adsorbed CH₃C(CH₂)O on Ru(101̄5) by optB88-vdW//rev-vdW-DF2 (remark: the same calculation in rev-vdW-DF2 missed its lab check) → formation energy (against CH4(g), H2O(g) and H2(g)) 1.18 eV
cyclo-C(C)CCHCHCHCH_ads at the Mo(110) surface by optB88-vdW//rev-vdW-DF2 (remark: the same calculation in rev-vdW-DF2 missed its lab check) → formation energy (against CH4(g) and H2(g)) 6.16 eV
NH2 adsorbed on Cu(111) by r²SCAN+rVV10//rev-vdW-DF2 (remark: the same calculation in rev-vdW-DF2 missed its lab check) → formation energy (against NH3(g) and H2(g)) -0.10 eV
Cl on O's site in amorphous InGaZnO4 of low density (5.53 g/cm³), at an O site originally bonded to Zn at 2.07 Å, In at 2.09 Å, In at 2.15 Å, Zn at 2.17 Å, Fermi level at the conduction band minimum, against ½Cl2 and ½O2 by r²SCAN (remark: a learned potential made the glass; not checked against measurements; one site in one model) → formation energy (charge +1) 1.36 eV
Rh(cyclo[C(CHCH₃)CHCHCHCH]) adspecies on the (211) surface of rhodium by rev-vdW-DF2 (remark: this method missed its lab check) → formation energy (against Rh(s), CH4(g) and H2(g)) 4.90 eV
substitutional Cl at the O site in a-InGaZnO with In:Ga:Zn = 2:1:1, O site originally coordinated by Zn (1.94 Å) and three In (2.12, 2.14, 2.19 Å), E_F at the CBM, referenced to ½Cl₂ and ½O₂ by HSE (remark: a learned potential made the glass; not checked against measurements; one site in one model; includes a lasting rearrangement of the glass) → formation energy (charge +1) 2.01 eV, formation energy (charge -1) 3.04 eV
adsorbed CH₃CHC(O)CHCCC on Ir(211) by RPBE//rev-vdW-DF2 (remark: the same calculation in rev-vdW-DF2 missed its lab check) → formation energy (against CH4(g), H2O(g) and H2(g)) 9.53 eV